Computed values

compound, symmetry, system, theory, remark, result
Ruddlesden-Popper Sr2TiO4, I4/mmm, "Ce substituting for Sr, 1 in 10", PBEsol, doubtful, net spin magnetic moment per cell 0.875 Bohr magnetons; maximum local spin moment 0.741 Bohr magnetons
LiTlHgTe₂, C2/m, "(110) face, 8.6 Å film", HSE06, -, calculated electronic band gap 1.9 eV
GeS₂, Fdd2, "Mg at the Ge position (site 1 of 2), 1 in 12", HSE06, doubtful: it includes the strain energy of another functional's geometry, substitution energy E_sub 1.3 eV
BaHAt, P4/nmm, "(100) face, 7.1 Å film", HSE06, -, electron affinity χ 1.5 eV
ScIn₃GaN₅, Imm2, "Al at the In position (site 1 of 3), 1 in 15", vdW-DF2, doubtful: it includes the strain energy of another functional's geometry, substitution energy E_sub -3.3 eV
MgAu4CuAl2, R-3m, "neutral O interstitial, 32-atom cell", TASK, -, DOS within ~0.4 eV of EF 0.239 states/eV per atom
LaPdNi₃B, P6/mmm, "neutral La vacancy (6-fold site), 36-atom cell", HSE12, -, DOS within ~0.4 eV of EF 0.215 states/eV per atom
Ba₂La₂ZnW₂O₁₂, R3̄, "Ta at the W position, 1 in 4", BEEF-vdW, doubtful: it includes the strain energy of another functional's geometry, substitution energy E_sub -0.1 eV
Sr2Y2Au2SeS5, Pm, -, HSE06, -, theoretical density 5.663 g/cc; average nearest-neighbor distance ⟨dNN⟩ 2.694 angstrom; a-axis lattice constant 8.280 angstrom; lattice constant b 4.028 angstrom; unit cell dimension c 8.943 angstrom; β (conventional cell) 104.2 deg
BaSbAsO₆, P312, "(112̄0) face, 10.3 Å film", PBEsol, -, specific surface energy 0.9 J/m2
Cs2KRhCl6, Fm-3m, -, r2SCAN, -, heat of formation -1.8 eV atom⁻¹
La₂Pt₄Ga₃Si, C222, -, r2SCAN, -, unit cell dimension c 10.07 angstrom